Calculated properties

AlCl3 adsorbed on a RuAl(100) slab, Al-terminated and precovered with 2.5 EtCp per nm², surface cell area 1.61 nm² by rev-vdW-DF2 (remark: the search may have missed a lower arrangement of the layer) => shortest Al–Ru bond length between adsorbate and surface 2.46 Å, shortest bond from adsorbate Al to surface Al 2.72 Å, shortest Cl–Al bond length between adsorbate and surface 2.41 Å, length of the longest Al-Cl bond within the adsorbed species 2.33 Å